formula, symmetry, system, method, remark, result, measured
(110) AgNbZr2 surface, "P4/mmm, #123", d_slab = 7.2 Å, DFT-r2SCAN, -, specific surface energy 1.78 J/m^2, -
TiMo8, C2/m, "(010) surface, 6.6 Å film", EAM (force field), -, specific surface energy 2.07 J/m^2, -
Ga5Ba6O, "R-3c, #167", -, r²SCAN+SOC, "doubtful: the average over energy may be far from the value at the Fermi level itself, and can even change the other way", density of states within about 0.4 eV of the Fermi energy 0.454 states/eV per atom, -
RhIr9Fe2, "P4/mmm, #123", "neutral Rh vacancy, 48-atom host supercell, chemical potentials taken from the elemental phases", r²SCAN+rVV10, doubtful: it includes the strain energy of another functional's geometry, defect formation enthalpy ΔHf 1.97 eV, -
(11-20) Zn2LaSrSi2 surface, "P-3m1, #164", d_slab = 8.4 Å, DFT-PBEsol, -, density of states within about 0.2 eV of the Fermi energy 0.552 states/eV per atom, -
GaAgP2Se6, "C2, #5", -, HSE06+D3, -, theoretical density 4.904 g/cm3; average nearest-neighbor distance ⟨dNN⟩ 2.300 Å; unit-cell edge length a 6.364 Å; b-axis lattice constant 11.03 Å; lattice parameter c 7.172 Å; lattice parameter β (conventional cell) 106.4 °, "GaAgP2Se6 (β, trigonal): density = 5.05 g/cm³ (calculated from lattice parameters, X-ray density)"
Ni5AuTe8, "I-4m2, #119", "neutral Te vacancy (next to 1 Au and 3 Ni), 28-atom host supercell, chemical potentials taken from the elemental phases", DFT-PBEsol, -, defect formation enthalpy ΔHf 1.45 eV, -
GaFe4Hf5, "P4/mmm, #123", -, DFT-HSE06, -, density of states within about 0.2 eV of the Fermi energy 0.285 states/eV per atom; largest single-site spin moment (m_max) 1.696 μB, -
Ag4Pt5Ti3, "Cm, #8", -, EAM (force field), -, G_VRH 38.31 GPa; Young's modulus E in the Hill approximation 105.9 GPa; highest Gamma-point phonon wavenumber of the calculated cell 265.5 cm^-1; formation energy referenced to the Cmmm phases of Pt2Ag and Ti2Ag 33.14 meV per atom; Poisson's ratio (Voigt–Reuss–Hill average) 0.383; longitudinal wave velocity of the polycrystalline aggregate 3.879 km s⁻¹, -
(001) NiCo6Ti5 surface, "Immm, #71", d_slab = 17.8 Å, DFT-PBEsol, -, density of states within about 0.2 eV of the Fermi energy 0.826 states/eV per atom, -
InBP2, P3m1, "Cd substituting for In (site 1 of 2), 1 in 8", DFT-HSE06, -, density of states within about 0.4 eV of the Fermi energy 0.088 states/eV per atom, -
Rb4CdZnSn2, C2/m, "In substituting for Cd, 16.7% In", DFT-PBEsol, -, calculated HOMO-LUMO energy gap ΔEHL 0.000 eV, -
Zn6MgO7, "R3m, #160", "neutral Mg-on-Zn antisite defect (site 5 of 6), supercell of 42 atoms", DFT-r2SCAN, -, average nearest-neighbor outward relaxation at the defect site -0.010 Å; greatest distance moved by any host atom 0.010 Å, -
Hf3TiTe8, R-3m, "sheet, 2 layers", rev-vdW-DF2, -, workfunction 5.02 eV, -
Cu2GeTe3, "Cm, #8", "Be incorporated on the Ge sublattice, substitution level 1/5", DFT-PBEsol, -, ΔE_sub -0.54 eV, -
(11-20) PtTlAsO6 surface, "P312, #149", d_slab = 7.6 Å, DFT-PBEsol, -, CBM depth below vacuum 6.72 eV, -
AlGa2PAs2, "Imm2, #44", -, DFT (LDA), -, direction-averaged hole mass mh (harmonic mean) 0.172 m₀, -
SnSi3O8, P3m1, -, DFT-r2SCAN, doubtful: two programs disagree under PBEsol, formation energy referenced to the P63/mmc phases of SiO2 and SnO2 62.24 meV per atom, -
ordered Cd0.5Zn0.5S, "Cm, #8", "Bi incorporated on the Cd sublattice (site 1 of 2), substitution level 1/8", DFT-r2SCAN, -, unit-cell edge length a 13.26 Å; b-axis lattice constant 3.925 Å; lattice parameter c 7.054 Å; mean distance between the dopant and its 4 nearest neighbours 2.797 Å; relative variation of the volume per atom 1.647 %, -
Pd4HfMg3, "P4/mmm, #123", "neutral Mg-on-Pd antisite defect (next to 8 Mg and 6 Pd), supercell of 32 atoms", BEEF-vdW, -, density of states within about 0.4 eV of the Fermi energy 0.496 states/eV per atom, -
(10-10) Al6Zn3La2 surface, "P-62m, #189", d_slab = 13.4 Å, DFT-PBEsol, -, workfunction 3.78 eV, -
CdZnTe2, P1, "Mn substituting for Zn (site 3 of 4), 1 in 8", DFT-r2SCAN, -, cell spin magnetic moment 5 μB; largest single-site spin moment (m_max) 4.509 μB, -
Nb3Ta2N5, Cm, -, rev-vdW-DF2, -, density of states within about 0.4 eV of the Fermi energy 0.132 states/eV per atom, -
Rb2BaSn2Se4, C2/m, "(010) surface, 8.5 Å film", HSE12, -, calculated energy gap 2.13 eV, -
TiPd5Si, P4/mmm, "neutral Pd interstitial, 28-atom cell, from the pure elements", DFT-r2SCAN, -, defect formation enthalpy ΔHf 1.38 eV, -
alpha-cristobalite GeO2, P41212, "(100) surface, 10.0 Å film", DFT-HSE06, -, CBM depth below vacuum 4.21 eV, -
Co3Si, "P63/mmc, #194", "Re incorporated on the Co sublattice, substitution level 1/18", r²SCAN+rVV10, -, density of states within about 0.4 eV of the Fermi energy 1.040 states/eV per atom, -
BiCuSr, "P-6m2, #187", -, TM, -, density of states within about 0.2 eV of the Fermi energy 0.296 states/eV per atom; Fermi-surface average of vF 3.857 10⁵ m/s, -
tavorite-type NiLiSO4F, -, "neutral S vacancy, 32-atom host supercell, chemical potentials taken from the elemental phases", DFT-PBEsol, -, defect formation enthalpy ΔHf 8.86 eV, -
(101) ZrScSe surface, "P4/nmm, #129", d_slab = 10.4 Å, DFT-r2SCAN, -, workfunction 3.49 eV, -
SrCa4Ag2, P21/m, "neutral Ca vacancy (3-fold site), 28-atom cell", DFT-r2SCAN, doubtful: the result may have an error that comes from the set-up or the analysis, average nearest-neighbor outward relaxation at the defect site 0.152 Å, -
rock-salt InN, Fm-3m, "Se substituting for In, 1 in 16", DFT-r2SCAN, -, unit-cell edge length a 4.692 Å; mean distance between the dopant and its 6 nearest neighbours 2.319 Å; relative variation of the volume per atom 2.386 %, -